First-principles data

At the mTASK level, Mg8TiSi3O16 in No. 6 (remark: doubtful) shows an effective mass of electrons of 8.16 m0.
According to DFT-r2SCAN, Ca2TeSO8 in No. 115 has an effective mass of electrons of 1.91 m0.